{"formula": "amorphous HfO2 bearing 6.7 OH groups per square nanometer", "case": "Cl atom (bonded to Si; one of 2 alike) of intact adsorbed SiCl2, 0.84 nm⁻² coverage", "xc": "PBEsol ΔSCF on r²SCAN+rVV10 geometries", "remark": "not checked against measurements; one small patch, and a learned potential made the glass; a bond of the surface opens", "Cl 2p3/2 core-level shift (CLS) from the line of Cl bound to Si in gas-phase SiCl2 [eV]": -3.21}